Simulation summary

amorphous ternary oxide containing indium and gallium in a mole ratio of 2 to 1, In atom (bonded to 6 O; 3.62 Å from the defect) at an O vacancy holding one H (charge +1; as H on metal; the missing O was bonded to 4 In; nearest metals In at 2.2 Å, In at 2.2 Å, In at 2.4 Å, In at 2.6 Å and In at 3.6 Å) / LAK on r2SCAN geometries (remark: such values missed their lab check, which had only other elements; a learned potential made the glass) / nuclear quadrupole interaction constant C_Q(¹¹⁵In): -158 MHz
monoclinic Ga₂O₃, In(Ga)-V(O) complex, charge +1, spin 1/2, on the Ga site with 4 O at a mean 1.84 Å and the O site with 3 Ga at a mean 1.91 Å, about Cs symmetry, nucleus: O with 3 Ga at 1.84 to 1.97 Å, 3.05 Å from the atom with the most spin, mean of 2 alike / r2SCAN on HSE06 geometries (remark: this charge is never the stable one; in a test radical the isotropic part was over 25% off the all-electron value) / isotropic ¹⁷O hyperfine constant A_iso: -18.2 MHz / axial component of the ¹⁷O hyperfine tensor, (A∥ − A_iso)/2: -3.92 MHz
SnS₂-supported PtSSe layer (S-Pt-Se bottom to top) in the registry halfway between AbC AbC and AbC BcA, sites lettered from the bottom, anions in capitals, strained to a common lattice / optB86b-vdW (remark: not checked against measurements; sensitive to the choice of valence shells) / stacking energy relative to AbC AbC: 29.04 meV per unit cell / perpendicular distance between facing atomic planes of neighbouring layers: 2.963 Å
interstitial Ru in amorphous ZrSiO₄, mean over cells' lowest sites / r2SCAN+rVV10 on r2SCAN geometries (remark: not checked against measurements; a learned potential made the glass) / (+4/+3) transition level above the valence band: 0.78 eV / (+3/+2) triple donor level above the valence band: 1.63 eV / (+2/+1) double donor level above the valence band: 2.02 eV / (+1/0) donor level above the valence band: 2.82 eV / (0/-1) acceptor level above the valence band: 3.62 eV
zircon-type HfSiO₄, P(Si)-Hᵢ complex, charge -1, spin 1/2, about C1 symmetry, nucleus: O with 1 P at 1.78 Å and 2 Hf at 2.09 to 2.23 Å, 1.78 Å from the atom with the most spin / r2SCAN on HSE06 geometries (remark: this charge is never the stable one) / ¹⁷O quadrupole coupling constant: -5.02 MHz / integrated spin magnetization in the atom's Voronoi volume: 0.091 electrons
hexagonal BN, Be(B)-C(N) complex, at the measured lattice, charge +1, spin 1/2, about Cs symmetry, nucleus: N with 3 B at 1.44 to 1.45 Å, 2.49 Å from the atom with the most spin, mean of 2 alike / r2SCAN on HSE06 geometries (remark: in a test radical the isotropic part was over 25% off the all-electron value) / ¹⁴N isotropic hyperfine coupling constant: 5.10 MHz / ¹⁴N anisotropic hyperfine constant b (A∥ = a + 2b): 2.32 MHz
amorphous In-Ga-Zn-O (In:Ga:Zn = 1:3:2), O atom (bonded to 2 Ga and 1 Zn; 4.00 Å from the defect) at an O vacancy holding two H (charge 0; as two H on metals; the missing O was bonded to 1 Ga and 3 Zn; nearest metals Zn at 1.7 Å, Zn at 2.0 Å, Ga at 2.3 Å, Zn at 2.9 Å and Ga at 3.2 Å) / r²SCAN (remark: not checked against measurements; a learned potential made the glass; with the core hole its sign may differ) / initial-state O 1s core-level shift (CLS) from the mean O binding energy in the defect-free film: 0.14 eV / defect-induced initial-state shift in the O 1s binding energy of the same atom: 0.11 eV
zinc-blende-type AlN alloyed with Sr and Ti at cation fractions of 8.33% and 8.33%, respectively, stress-free, one quasi-random Al40Sr4Ti4N48 cell / r2SCAN+rVV10 (remark: the same calculation in HSE06 missed its lab check) / calculated band-gap energy (counting any defect levels): 1.91 eV
GaInZnO₄ (R3m), As(O), ordered model, (1 Ga + 3 Zn)-coordinated O site, neutral, 1 unpaired electron, averaged over directions / HSE06 (partly with r2SCAN force constants) + T-matrix and Boltzmann transport (remark: the same calculation in r2SCAN missed its lab check; leaves out scattering by the defect's spin or reorientation; rough, as it's largely extrapolated to long waves; the real, disordered material conducts heat much less well) / phononic thermal conductivity at 300 K with 1 × 10²¹ defects per cubic centimetre: 6.15 W/(m K)
GaAs (F-43m), cleavage along the (111) plane, cut between atomic planes 2.46 Å apart, with Ga outermost on one side and As on the other / r²SCAN (remark: may depend on the slab's thickness) / maximum local magnetic moment at large rigid separation: 0.29 μ_B
4H-SiC(11-20), clean before adsorbing 29.8 F nm⁻², reaction 1/2 F2(g) → F(surface), 1.07 nm² cell / r2SCAN+rVV10 (remark: this method missed its lab check on metals; a rebuilt layer, which a real surface needn't reach) / coverage-averaged reaction energy, 0 → this coverage: -4.05 eV / mean differential reaction energy over the coverage step from 22.4 per nm² to this coverage: -3.55 eV
β-Si₃N₄(0001) with surface densities of 6.0 nm⁻² for NH₂ and 6.0 nm⁻² for NH, band of the C-H stretch of CH3 bonded to N (the 2nd highest in wavenumber of 3 such; one mode per cell) at the reacting site after the step N-H* + HfCp(NMe2)3 → N-Hf(C5H5)(NMe2)2* + HNMe2, 1.5 nm² cell / PBEsol (remark: not checked against measurements; the product may have lower forms) / infrared intensity per cell for polarization perpendicular to the surface: 0.8 km/mol
gas-phase ligand exchange Ni(dmap)2 + Si2H6 → NiH(dmap) + CH3N(CH3)CH2CH(CH3)OSiH2SiH3, dmap: 1-dimethylamino-2-propoxide / ωB97M-V//ωB97X-D3(BJ) / Eckart tunneling enhancement factor at 100 °C for the highest TS of the reaction on the triplet surface: 1 / Eckart tunneling enhancement factor at 200 °C for the highest TS of the reaction on the triplet surface: 1 / Eckart tunneling enhancement factor at 300 °C for the highest TS of the reaction on the triplet surface: 1 / Eckart tunneling enhancement factor at 400 °C for the highest TS of the reaction on the triplet surface: 1
monoclinic ZrO₂, C(O)-Ca(Zr) complex, in its lowest form at each charge / DD-r2SCAN (remark: not checked against measurements) / lowest eigenvalue of the elastic dipole tensor in charge state +4, with the Fermi level at the VBM (positive for lattice expansion): 15.3 eV / P2 (principal elastic dipole components ordered P1 ≤ P2 ≤ P3, positive = expansive), q = +4, EF = E_VBM: 19.1 eV / maximum eigenvalue of the elastic dipole tensor Pij for q = +4 and EF = E_VBM (positive = expansive): 24.9 eV
amorphous In-Ga-Zn-O (In:Ga:Zn = 1:1:4), 11 O atoms (those within 4 Å of the defect) at an O vacancy (charge 0; the missing O was bonded to 1 In and 2 Zn; nearest metals Zn at 1.6 Å, Zn at 1.7 Å, In at 1.8 Å, Zn at 2.8 Å and In at 3.0 Å) / r²SCAN (remark: not checked against measurements; a learned potential made the glass) / initial-state contribution to the mean oxygen 1s binding-energy shift from the same atoms in the absence of the defect: -0.27 eV
RhAl (Pm-3m), Mg migration by the vacancy mechanism, on Al's site, paired with a vacancy of Al / PBEsol on r2SCAN geometries (remark: not checked against measurements; activation energies built on it missed their lab check) / Em (3D): 2.13 eV / peak energy of the highest impurity–vacancy exchange step, measured from the most strongly bound impurity–vacancy pair: 2.12 eV
the transition state of the gas-phase protolysis Nb(CH3)3Cl2 + HI → Nb(CH3)2Cl2I + CH4, singlet path / ωB97X-D3(BJ) / bond-forming H···C distance: 1.57 Å / Mayer bond order of the developing hydrogen–carbon bond: 0.19
HfO₂, hafnium recoil atom, monoclinic baddeleyite structure, axes a < b < c, β = 99°, bonded to 7 O, 192-atom cell at 0 K, kicked about 3° off the line of one of its bonds, towards that neighbour, 3° from pointing at a bonded neighbour, 112° from the c axis, on a line that passes 0.2 Å from the O atom 2.0 Å ahead, one trajectory after a recoil of 51.4 eV / RPBE on r2SCAN geometries (remark: not checked against measurements) / stored defect energy after relaxation: 13.09 eV
formation of 2 H* from surface-bound H₂ on the (211) facet of Rh with an adlayer of 2.2 acetylacetonate ligands per nm², 1.78 nm² cell, acac: acetylacetonate / r2SCAN+rVV10//rev-vdW-DF2 (remark: not checked against measurements; it may split as it lands; the slab's lower magnetic state isn't used) / ΔrE for separately adsorbed species: -0.73 eV
amorphous In2O3, O atom (neighbours In at 2.11 Å (which has 5 O), In at 2.14 Å (6 O), In at 2.18 Å (5 O); 3.76 Å from the defect) at an O vacancy with one H 2.5 Å away (charge -1; as H on metal; the missing O was bonded to 3 In; the metals nearest to the vacant site are In at 1.7 Å, In at 2.0 Å, In at 2.5 Å, In at 3.3 Å and In at 4.0 Å) / LAK ΔSCF on r2SCAN geometries (remark: not checked against measurements; a learned potential made the glass; it may ionize in a larger cell; metals trap two of the electrons, and in HSE06 such forms are almost never as stable as charge +1; without the cell's charged background, about 0.2 eV higher per unit of positive charge) / XPS chemical shift ΔEb of the O 1s level relative to its mean in the defect-free film: -0.50 eV
clean W(110) surface, surface W atom (bonded to 10 W, and to C of the adsorbate; level with the adsorbate-free surface's top heavy atom; one of 2 alike) beside the adsorbed product of the step AlMe2* → AlMe* + Me* (earlier: AlMe3 monomer dissociates at its bond to Me), coverage 0.88 per nm² / r2SCAN on r2SCAN+rVV10 geometries (remark: the product may have lower forms) / Bader atomic charge q(W) in the electronic ground state: 0.20 e / W Bader charge (core-hole state, incl. hole charge): -0.39 e
amorphous In-Ga-Zn-O (In:Ga:Zn = 5:1:6), Zn atom (bonded to 4 O; 3.97 Å from the defect) at an O vacancy with one H 3.7 Å away (charge -1; as H on metal; the missing O was bonded to 2 In and 2 Zn; the metals nearest to the vacant site are Zn at 1.8 Å, In at 2.0 Å, Zn at 2.3 Å, In at 2.7 Å and In at 3.4 Å) / r²SCAN (remark: not checked against measurements; a learned potential made the glass; it may ionize in a larger cell; metals trap two of the electrons, and in HSE06 such forms are almost never as stable as charge +1; without the cell's charged background, about 0.2 eV higher per unit of positive charge; with the core hole its sign may differ) / initial-state Zn 1s core-level shift (CLS) from the mean Zn binding energy in the defect-free film: -0.02 eV / defect-induced initial-state shift in the Zn 1s binding energy of the same atom: -0.23 eV
quartz (SiO₂) (P3₂21), Al(Si)-C(Si) complex, net spin 2 μB at charge +1 and 1 μB at charge 0 / HISS (remark: the carrier changes its orbital on the way; from an extrapolated curve; such barriers missed their lab check, and real ones can be far lower) / ΔEb for hole capture, q = 0 (classical, from potential energy curves along the configuration coordinate): 0.03 eV
CNH₂* on Al-terminated NiAl(100) / r2SCAN+rVV10//rev-vdW-DF2 (remark: the same calculation in rev-vdW-DF2 missed its lab check) / formation energy w.r.t. CH₄(g) + NH₃(g) + H₂(g): 1.43 eV
interstitial hydrogen in amorphous indium tin zinc oxide (In:Sn:Zn = 1:1:1), 150-atom sample no. 1, Fermi level at the conduction band minimum, against ½H2 / HSE06 (relaxed in HSE06) (remark: a learned potential made the glass; the activation energy is too high, to judge by measurements on In-Ga-Zn oxides) / formation energy of the most stable site plus percolation barrier for migration, charge +1: 0.00 eV
initially bare rutile TiO2(110), after replacing 0.9 O per nm² by S, 1.15 nm² cell / RPBE//r2SCAN+rVV10 (remark: sensitive to the slab's thickness) / shift of the vacuum level from the unmodified surface, relative to the potential deep in the slab: 0.14 eV
HfHCp(NH)Cl adsorbed on Hf/N-terminated HfN(100) / rev-vdW-DF2 / d(Hf_ads–N_surf), shortest: 2.30 Å / minimum Hf-Hf bond length between adsorbate and surface: 3.19 Å / d(Cl_ads–Hf_surf), shortest: 2.59 Å / d(H_ads–Hf_surf), shortest: 1.94 Å / d(N_ads–Hf_surf), shortest: 2.04 Å / max. Hf-C bond length (adsorbate): 2.52 Å
elementary step Si₂H₆* → SiH₃SiH₂* + H* on CoSi(100) (Co/Si termination) precovered with 1.9 ethylcyclopentadienyl (EtCp) per nm², 1.56 nm² cell / rev-vdW-DF2 / dTS(Si-H), breaking bond: 2.75 Å / TS imaginary mode frequency with a frozen slab (absolute value): 388 cm^-1 / net charge on the adsorbate at the saddle point (Bader partitioning): -0.36 e / ZPE difference between transition state and initial state: -0.09 eV
Si vacancy with 3 N in place of 3 C beside it near the interface of SiO2 on the polar faces of 4H-SiC, 3.2 Å into the 4H-SiC from interface 1, the Si face, (0001), of 4H-SiC against SiO2 / TASK (remark: one site in one model; shallow levels aren't counted) / lowest-formation-energy charge state with the Fermi level at the valence band edge of 4H-SiC: 0.00 e / stable charge q for a Fermi energy at the 4H-SiC conduction-band edge: -1 e
TiSi₂ (Cmcm), Y(Ti) / optB86b-vdW on r2SCAN geometries (remark: not checked against measurements) / Y impurity formation energy, referenced to bulk Y and bulk Ti: 1.00 eV
heavily doped GaSb (F-43m) with 1.56% substitution of Ga by Ge ([Ge] = 2.7×10²⁰ cm⁻³), periodic array of neutral dopants, at the undoped r2SCAN+rVV10 lattice, no spin-orbit coupling / TASK on r2SCAN geometries (remark: not checked against measurements) / number of free electrons donated by each dopant atom: 1
bare Pt(111), ordered monolayer of the alcohol C10H5F17O (R-OH → RO* + ½ H2, R = 1H,1H,2H,2H-perfluorodecyl), 2.5 molecules per nm², 1 per cell / rev-vdW-DF2 (remark: this kind of calculation missed its lab check) / monolayer thickness (top atom of the uncoated surface to top atom of the molecules, excluding H): 10.8 Å